Calculated properties

| formula | symmetry | method | remark | mixing enthalpy with respect to R-3m Mn₂BiS and R-3m Mn₂BiSe [meV atom⁻¹] |
|---|---|---|---|---|
| Bi₃Mn₆SeS₂ | C2/m, no. 12 | LDA | doubtful: it includes the strain energy of another functional's geometry | 5.138 |